Simulation summary

Calculations on Hg3SbBr2Cl [Pm] (carriers: both) with HSE06 with spin-orbit coupling where it matters, averaged at 300 K yield an average hole effective mass (HSE06) of 0.24 m0.
Calculations on FeCrWO₆ [P4₂nm, no. 102] with r2SCAN+U yield a B_0 of 221 GPa.
With r2SCAN+rVV10, we obtain for Cu₂In₂Te₃S [C2, no. 5] a calculated density of 5.85 g/cc, a decomposition energy (negative if stable) of 20 meV/atom and an atomisation energy per atom of 3.39 eV/atom.
With DFT-HSE06, we obtain for Li₂Fe₃F₈ [C2/m, no. 12] a heat of formation of -2.7 eV/atom.
Calculations on VCrB₄ [P6/mmm, no. 191] with DFT-r2SCAN yield a volume of 8 Å3/atom.
With r2SCAN+U, we obtain for Sr₂MnGe₂O₇ [P4̄2₁m, no. 113] a heat of formation of -2.5 eV/atom.
Calculations on Ba₅YO₆ [C2/m, no. 12] with anisotropic Eliashberg theory in r2SCAN yield an anisotropic Eliashberg T_c (r2SCAN, with any spin-orbit correction) of 0.0 K.
With DFT-HSE06, we obtain for MoO₃ [Pbcn, no. 60] a theoretical electronic band gap of 2.7 eV. In the lab, MoO3 (Pnma) shows an optical gap of 3.0 eV (optical absorption).